DFT results

Formula  Space group  Case  Theory  Remark  Surface energy γ [J/m²]
Hf4GeSi  P4/mcc  (101) surface, 10.2 Å film  r2SCAN+rVV10+SOC  doubtful: it includes the strain energy of another functional's geometry  2.48